transition-state theory on r2SCAN-D4//PBE0-D3(BJ) gives the gas-phase reaction TaCl4(NHiPr) → TaCl4(NH2) + propene (remark: not checked against measurements) a log10 of the HPL rate constant k∞ in s⁻¹ at 200 °C of -11.4, a log10 of the HPL rate constant k∞ in s⁻¹ at 300 °C of -6.9 and a log10 of the HPL rate constant k∞ in s⁻¹ at 400 °C of -3.7.
r2SCAN predicts that a vacancy of Ga next to interstitial H in wurtzite GaN (P63mc) (charge -2, Cs symmetry) has a d(H–N) at the defect of 1.034 Å, a H···A distance (A = nearest acceptor faced by the defect H, here N) of 2.537 Å and a total spin moment m_spin of 0 μB.
transition-state theory on ωB97M-V//r2SCAN+rVV10 predicts that the reaction H2(g) + Cl* → H* + HCl(g) (exchange with a surface group; the two bonds swap partners) at a surface Si atom on 4H-SiC(0001) with all other sites capped by H (neighbouring Si capped by H, 0.98 nm² simulation cell) (remark: not checked against measurements) has a log10 of the gas-surface reaction rate in s⁻¹ per free site at a reactant gas pressure of 1 Torr and 1100 °C of -6.1, a log10 of the gas-surface reaction rate in s⁻¹ per free site at a reactant gas pressure of 1 Torr and 1350 °C of -4.5 and a log10 of the gas-surface reaction rate in s⁻¹ per free site at a reactant gas pressure of 1 Torr and 1600 °C of -3.3.
rev-vdW-DF2 gives the (011) face of TiSi₂ (Fddd) (outer planes as cut: Si2/Ti2/Si2/Si2 at depths of 0.0/1.0/1.9/3.0 Å, axes: 4.8 × 8.3 × 8.5 Å) (remark: not checked against measurements) a workfunction of 5.03 eV. In experiments on TiSi2 (Fddd), the work function is 3.95 eV.
rev-vdW-DF2 predicts that SiHCl₃/t-MoSi₂(112) (Si-terminated) (remark: this method missed its lab check) has a ΔE_ads (negative for stable adsorption) of -0.40 eV and a formation energy taking HCl(g), SiH₄(g) and H₂(g) as reference states of -2.82 eV.
r2SCAN+rVV10 gives one Ar atom in SiO₂ glass (solute at rest in its lowest-energy site in one amorphous cell, centred 3.05 Å from the nearest atom of the solute-free host, minimum solute–host separation r(Ar–O) = 3.10 Å) (remark: a learned potential made the glass) an argon partial charge from Bader analysis of 0.00 e, a displacement of the most displaced atom of the amorphous host of 0.06 Å and a glass deformation energy E_def of 0.01 eV.
DD-PBE0 on HSE06 geometries gives interstitial vanadium (V, which isn't a vacancy) in diamond cubic Si (Fd-3m) (charge 0, spin 5/2, about Td symmetry, nucleus: Si with 4 Si at 2.35 to 2.36 Å, 4.51 Å from the atom with the most spin, mean of 12 alike) (remark: the ground state is unsure; the isotropic part lacks core polarization) an isotropic hyperfine constant a(²⁹Si) of -4.50 MHz and a ²⁹Si anisotropic hyperfine parameter b (with A∥ = a + 2b) of -0.07 MHz.
HSE06+D3(BJ)//r2SCAN+rVV10 predicts that the clean m-HfO₂(1̄11) surface with an adsorbed Co_6 cluster (lowest-energy geometry found, no chemical reaction with the support) (remark: the same calculation in r2SCAN+rVV10 missed its lab check; the program warned about an electronic state; the flat form isn't level) has an energy released per atom on forming the adsorbed cluster from free gas-phase atoms (positive if exothermic) of 2.50 eV and a reaction energy for dissociation into adsorbed fragments of 4 and 2 atoms of 1.45 eV.
ωB97X-D3(BJ) predicts that gaseous TaH⁻ (quartet, anion of: tantalum monohydride) has a net Hirshfeld charge on the Ta atom of -0.72 e, a net Hirshfeld charge on the H atom of -0.28 e, a Hirshfeld ρs(Ta) of 2.96 and a Hirshfeld ρs(H) of 0.04.
PBEsol + Boltzmann transport with a constant mean free path predicts that La₂Ni₂In (Pbam) (structure optimized with r2SCAN, axes chosen so that b > a > c) (remark: not checked against measurements) has an orbital MR (B ⊥ I, Bλ = 100 T nm, three-axis average) of 4.2 %, an orbital MR (B ⊥ I, Bλ = 1000 T nm, three-axis average) of 76 %, a relative resistivity change from orbital motion in a longitudinal magnetic field, averaged over three axes at Bℓ = 100 T nm of 1.6 % and a relative resistivity change from orbital motion in a longitudinal magnetic field, averaged over three axes at Bℓ = 1000 T nm of 26 %.
a collision-limit estimate on ωB97M(2)//PBE0-D3(BJ) predicts that the gas-phase reaction GeCpCl3 → GeCl3 + Cp (remark: not checked against measurements) has a log10 k∞ (s⁻¹), upper bound, 200 °C of -9.4, a log10 k∞ (s⁻¹), upper bound, 300 °C of -4.3 and a log10 k∞ (s⁻¹), upper bound, 400 °C of -0.7.
r2SCAN gives an O vacancy (charge +1; the missing O was bonded to 1 In, 1 Ga and 2 Zn; nearest metals Ga at 1.9 Å, Zn at 1.9 Å, In at 2.1 Å, Zn at 2.4 Å and In at 3.3 Å) in amorphous InGaZnO_x (In/Ga/Zn molar ratio 1/1/2) (remark: not checked against measurements; a learned potential made the glass; it may ionize in a larger cell; this form is never the stable one in HSE06) an overall ESR hyperfine broadening from In, Ga and H nuclei (standard deviation σ) of 45.8 mT, an overall ESR hyperfine broadening from In, Ga and H nuclei (standard deviation σ, single dominant nucleus excluded) of 21.8 mT and an effective fraction of the ~160-atom cell over which the spin is delocalised (participation ratio) of 0.067.